DFT results

According to HSE06 on r²SCAN+rVV10 geometries, a free-standing (101)-oriented anatase TiO2 film (I41/amd, 4 cation layers thick) (pristine surface) (remark: this method missed its lab check; the k-mesh can miss a band edge) has an ionisation potential from the bulk valence band maximum averaged over the two faces of 8.48 eV.